First-principles data

bcc Mo(100) after random deposition of 8.2 C atoms/nm² and subsequent annealing, averaged over 2 configurations, surface cell area 159 Å² / r²SCAN (remark: the bare face reconstructs in this cell) / mean length of the Mo–C bonds joining the added atoms to the substrate 2.20 Å